Calculated properties

compound	space group	system	functional	remark	result
near-interface carbon interstitial in Al2O3/4H-SiC(0001)	-	a-Al2O3/4H-SiC(000-1) C-face, interface 2, 1.7 Å into the a-Al2O3, q = 0: 1 Al + 2 O neighbours, q = -4: 2 Al + 1 O neighbours	HISS	one site in one model; the glass itself may hold the carrier; includes a wider rearrangement of the stack; involves a charge that breaks a bond of the interface's own; the defect moves or rebonds away from this site; not converged with the cell's size; the same calculation in HSE06 missed its lab check	transition level above valence band of 4H-SiC (-2/-4) 2.98 eV
pristine Au(111) slab	-	band of the symmetric N-C stretch of CH3 bonded to N (one mode per cell) at the reacting site after the step SiMe3(NMe2) → SiMe3* + NMe2*, supercell cross-section 1.2 nm²	DFT-PBEsol	such values missed their lab check in r2SCAN+rVV10; the real surface's full reconstruction is left out; the product may have lower forms	harmonic wavenumber 917 cm-1
gas-phase reaction Hf(CH3O)2Cl2 + CH3OH → Hf(CH3O)3Cl + HCl	-	-	ωB97X-D3(BJ)	-	reaction entropy at 298 K and 1 bar -12.1 J/(mol K); zero-point contribution to the reaction enthalpy -12.0 kJ/mol
AuAl2	Fm-3m, #225	suspended (111)-oriented film, 1.73 nm in thickness,, slab of 15 atomic planes cleaved to leave Al 0.87 Å above the underlying Au plane on each face, conduction along [1-21] at 300 K	DFT (r2SCAN)	not checked against measurements	ballistic conductance per width (Fermi level shifted by -0.2 eV) 13.9 G₀/nm; ballistic conductance per width (Fermi level shifted by -0.1 eV) 14.4 G₀/nm; ballistic conductance per width (Fermi level shifted by +0.1 eV) 14.0 G₀/nm; ballistic conductance per width (Fermi level shifted by +0.2 eV) 13.0 G₀/nm
antipolar orthorhombic (Pbca) ZrO2 with Ga on 6.25% of the cation sites and compensating vacancies on 1.56% of the O sites	-	clamped to the polar phase's (001) plane at -2% biaxial strain, in its own lowest orientation, one quasi-random Zr30Ga2O63 cell	r2SCAN+rVV10	-	mean Bader charge of Ga 2.00 e; mean Bader charge of Zr 2.68 e; mean Bader charge of O -1.34 e
MoCl4* on O-precovered Mo(321), 10.8 O nm⁻²	-	cell cross-section 1.11 nm^2	RPBE//rev-vdW-DF2	the same calculation in rev-vdW-DF2 missed its lab check on clean surfaces; the layer rearranges into a higher form than its reference, and a lower one may exist; it may split as it lands	adsorption energy (negative if bound) -1.30 eV
aqueous conversion of [Sn(C2H3O2)2(H2O)2] (distorted seesaw, singlet, ligand bound by 2 carboxyl O) to [Sn(C2H3O2)2(H2O)] (seesaw, singlet, ligand bound by 3 carboxyl O)	-	balanced by liquid water; ligand, in any protonation state: acetate	r2SCAN-D4/SMD//B3LYP-D4 with no outer waters	not checked against measurements	standard Gibbs energy change at 25 °C -9.8 kJ/mol
thermal Ru ALD (precursor: Ru(acac)2(CO)2, reactant: NH3, substrate: Ru(10-11))	-	doses: 10 Pa for 2 s then 100 Pa for 10 s, with 5 s purges, acac: acetylacetonate	a mean-field microkinetic model on rev-vdW-DF2 (worse than guessing on published processes)	this model missed its lab check; the precursor already loosens a ligand as it lands; the model has no sink for the precursor's carbon, so any that stays limits growth; self-limited growth	net Ru growth per cycle (400 °C) 1.9 atoms/nm²
step in which adsorbed C2H4 and adsorbed O react to give adsorbed CH2CH and adsorbed OH on Rh(100)	-	-	harmonic transition-state theory on r2SCAN+rVV10//rev-vdW-DF2	the same calculation in rev-vdW-DF2 missed its lab check on barriers	log10 of the forward rate constant in s⁻¹ (200 °C, per site at unit coverages) 1.1; log10 of the forward rate constant in s⁻¹ (300 °C, per site at unit coverages) 3.0; log10 of the forward rate constant in s⁻¹ (400 °C, per site at unit coverages) 4.3; log10 of the backward rate constant in s⁻¹ (300 °C, per site at unit coverages) 0.9
amorphous 5:1:3 indium-gallium-zinc oxide	-	O atom (bonded to 2 In and 2 Zn; 3.44 Å from the defect) at an O vacancy holding two H (charge 0; as two H on metals; the missing O was bonded to 2 In and 2 Zn; nearest metals In at 2.1 Å, Zn at 2.3 Å, In at 2.4 Å, Zn at 2.6 Å and Zn at 3.7 Å)	HSE06 on r2SCAN geometries	such values missed their lab check; a learned potential made the glass	quadrupole coupling C_Q of ¹⁷O -1.25 MHz
CH3CH2C adsorbed on θ-CuAl2(101) (Al/Cu-terminated)	-	-	r2SCAN+rVV10//rev-vdW-DF2	the same calculation in rev-vdW-DF2 missed its lab check	formation energy (against CH4(g) and H2(g)) 3.19 eV
initially clean Si(100)-p(2×2) (asymmetric dimers) with 6.8 Br/nm² added	-	recoil ejection of SiBr from the surface, single trajectory, recoil energy 16.57 eV, whole SiBr group kicked along the outward surface normal, 3 Si–Si bonds to the surface, group's Si atom 2.10 Å below the topmost atom, 1.18 nm² cell, 0 K	r2SCAN molecular dynamics	-	force pulling the SiBr back (at 9.59 fs) 3.36 eV/Å; force pulling the SiBr back (at 19.66 fs) 4.61 eV/Å; force pulling the SiBr back (at 30.09 fs) 4.16 eV/Å; force pulling the SiBr back (at 42.84 fs) 2.00 eV/Å; force pulling the SiBr back (at 54.34 fs) 1.71 eV/Å; force pulling the SiBr back (at 66.46 fs) 1.70 eV/Å